Calculated properties

A neutral H interstitial in Ca2Pt7CuP3 (I-4m2) (26-atom cell) was studied in DFT-HSE06, where its DOS within ~0.4 eV of EF equals 0.293 states/eV per atom.